Calculated properties

Al₂O₃ (P6₃/mmc), point defect V_Al⁰ (5-fold site), in the aluminum-rich limit, using a cell of 40 atoms; MACE-MPA-0 (machine-learned potential); energy of formation: 11.2 eV
ZnP₂O₄H₄ (Pmma), point defect V_H⁰ (site 1 of 2), supercell of 44 atoms; rVV10; net spin magnetic moment per cell: 1 Bohr magnetons; highest spin moment of any atom: 0.111 Bohr magnetons
ordered In₀.₅Al₀.₅S (C2/m); rev-vdW-DF2; electronic density of states near the Fermi level (within about 0.2 eV): 0.066 states/eV per atom
Sc3Ge2 (R-3), Ti substituting for Sc (13-fold site), 1 in 18; optB88-vdW; electronic density of states near the Fermi level (within about 0.4 eV): 0.783 states/eV per atom
PtCoFe (Cmcm); DFT (PBEsol); magnetic moment per atom: 1.6 Bohr magnetons per atom
Au₂Zr (I4/mmm), (110) face, film thickness 10.0 Å; r2SCAN meta-GGA; electronic density of states near the Fermi level (within about 0.2 eV): 0.433 states/eV per atom
TaNb₂VO₈ (Imm2), (010) face, film thickness 3.4 Å; r2SCAN meta-GGA (remark: not the ground state); electron affinity χ: 5.1 eV
Ga₂SiSe (I4̄2d), (110) face, film thickness 4.0 Å; DFT (PBEsol); electron affinity χ: 4.0 eV
In₃Rh₄Mg (I4/mmm), point defect V_Rh⁰, supercell of 32 atoms; r2SCAN meta-GGA; average outward movement of the atoms coordinating the defect site: -0.026 angstrom; largest displacement of a host atom: 0.039 angstrom
WTi₃Ge₄Si₄ (P2), point defect Nb_Ti (next to 6 Ge, 4 Si, 2 Ti and 2 W), 1-in-6 replacement; r2SCAN meta-GGA; electronic density of states near the Fermi level (within about 0.4 eV): 0.378 states/eV per atom
Al₄NiPt₂Ru (I4/mmm), point defect Ru_Al⁰, supercell size: 32 atoms, reference: pure elements; HSE06 hybrid DFT (remark: doubtful: it includes the strain energy of another functional's geometry); energy of formation: 2.3 eV
Bi₂Co₂TaSc (Pmn2₁), (110) face, film thickness 7.7 Å; HSE06 hybrid DFT; surface energy σ: 1.8 J/m2
TiPdNiAu (I-4m2); r2SCAN meta-GGA; atomic volume: 14 Å^3/atom
InZrTe (P4/nmm), point defect P_Te, 1-in-8 replacement; DFT-LDA (remark: doubtful: it includes the strain energy of another functional's geometry); substitution energy E_sub: 0.4 eV
Zn₂HgS₂Se (R3m); HSE06 hybrid DFT; formation energy from the elements: -0.7 eV/atom
Zn₄Cu₂Mg (R3̄m); HSE06 hybrid DFT; electronic density of states near the Fermi level (within about 0.2 eV): 0.161 states/eV per atom
B-Ta₂O₅, point defect Bi_Ta, 1-in-8 replacement; r2SCAN+rVV10; computed widest gap in the density of states around EF: 2.174 eV; computed HOMO-LUMO energy gap ΔEHL: 2.174 eV [measured: Ta2O5 (phase not stated): band gap = 4.0 eV (n-type)]
Co₂Sc₅ (C2/c), (110) face, film thickness 10.8 Å; HSE06 hybrid DFT (remark: doubtful: it includes the strain energy of another functional's geometry); surface energy σ: 1.5 J/m2
Nb5Al (Cmmm); r2SCAN meta-GGA; electronic density of states near the Fermi level (within about 0.2 eV): 0.854 states/eV per atom
ZnVAlO4 (Imma), neutral O vacancy (next to 2 Al, 1 V and 1 Zn), 28-atom cell; r2SCAN meta-GGA; electronic density of states near the Fermi level (within about 0.4 eV): 0.124 states/eV per atom; near-EF spin polarization: 99.79 %; net spin magnetic moment per cell: 8 Bohr magnetons; highest spin moment of any atom: 1.663 Bohr magnetons
Sc2ZnO4 (R3m), N substituting for O (site 2 of 4), 1 in 16; SevenNet-l3i5 (machine-learned potential); substitution energy E_sub: 4.9 eV
Fe₄DySi₂ (P4₂/mnm); HSE06 hybrid DFT; magnetic moment per atom: 2.2 Bohr magnetons per atom
GaLi₃Cs₂O₄ (Ibam), point defect Na_Li (site 2 of 2), 1-in-12 replacement; vdW-DF-cx (remark: doubtful: it includes the strain energy of another functional's geometry); substitution energy E_sub: 1.1 eV
Ga₄NP₂As (Pm), point defect S_N, 1-in-4 replacement; DFT-LDA (remark: doubtful: it includes the strain energy of another functional's geometry); substitution energy E_sub: -0.7 eV
W₂SrO₆ (C2/m), (010) face, film thickness 4.4 Å; v2-sregTM; electron affinity χ: 3.8 eV
Co₂Cu₂In₃Sb₃ (P3m1), point defect Ru_Co (next to 1 Cu, 1 In and 6 Sb), 1-in-6 replacement; BLYP; electronic density of states near the Fermi level (within about 0.4 eV): 0.500 states/eV per atom
Ag₅Pd₂La₄ (P2/m), (100) face, film thickness 7.4 Å; r2SCAN meta-GGA; WF: 3.7 eV
AlCuPtIr (F4̄3m), point defect V_Ir⁰, supercell size: 32 atoms, reference: pure elements; r2SCAN meta-GGA; energy of formation: 0.5 eV
FeB-type TiSi (Pnma), Pt substituting for Si, 1 in 16; vdW-DF (remark: doubtful: it includes the strain energy of another functional's geometry); substitution energy E_sub: 0.0 eV
Y₆AsSe₅ (C2/m), point defect Cl_Se (site 2 of 3), 1-in-15 replacement; BEEF-vdW (remark: doubtful: it includes the strain energy of another functional's geometry); substitution energy E_sub: 1.1 eV
Ti8In (I4/mmm), (001) surface, 5.9 Å film; vdW-DF-C09; WF: 3.2 eV
Ba₅O₄ (I4/m); OFR2 (remark: doubtful: it includes the strain energy of another functional's geometry); formation energy from the elements: -2.3 eV/atom